First-principles data

With r2SCAN, we obtain for tetragonal Ac2InTe [#123] (spin polarisation off) a volumetric mass density of 7.40 g cm⁻³, an E_coh of 4.06 eV per atom and a N(EF) of 0.796 per eV per atom.

Calculations on Y6SbO12 [R-3] with r2SCAN yield a volumetric mass density of 5.46 g cm⁻³, an energy relative to the most stable decomposition products of 27 meV per atom, an E_coh of 6.61 eV per atom and a N(EF) of 0.43 per eV per atom.

Calculations on monoclinic Zr2TiC2 [#12] with r2SCAN yield a volumetric mass density of 5.80 g cm⁻³, an energy relative to the most stable decomposition products of 65 meV per atom, an E_coh of 7.08 eV per atom and a N(EF) of 0.35 per eV per atom.

Calculations on ZrRh2Cu [P4/mmm] with r2SCAN yield a volumetric mass density of 10.15 g cm⁻³, an energy relative to the most stable decomposition products of -32 meV per atom, an E_coh of 5.77 eV per atom and a N(EF) of 0.72 per eV per atom.